bare amorphous InGaZnO4, surface Ga atom (bonded to 3 O, and to N of the adsorbate; 1.8 Å below the adsorbate-free surface's top heavy atom; one of 2 alike) beside the adsorbed product of the step Ta(NMe2)5 → Ta(NMe2)4* + NMe2*, coverage 0.86 per nm² by HSE06 ΔSCF on r2SCAN+rVV10 geometries (remark: its lab check passed, but had no case like this; one small patch, and a learned potential made the glass; its calibration, in a metal, may not carry over; the product may have lower forms) -> binding energy E_b of the gallium 2p3/2 level with respect to the vacuum level of the surface without adsorbates (calibrated to one measured line) 1122.95 eV